DFT results

- Ba6ScPbO2 (Fm-3m): WC (remark: doubtful: it includes the strain energy of another functional's geometry) Ba3ScO–Ba3PbO mixing energy (Pm-3m endmembers as reference) 38.93 meV per atom